First-principles data

bare W(110) surface, surface W atom (bonded to 10 W, and to Br of the adsorbate; level with the adsorbate-free surface's top heavy atom; one of 6 alike) beside reacted Br2 (split into 2 × Br (on W)), coverage 0.88 per nm²
functional: r2SCAN on r2SCAN+rVV10 geometries
remark: other products may be lower
ground-state q_Bader(W): 0.13 e
Bader charge of W with the core hole (hole charge included): -0.44 e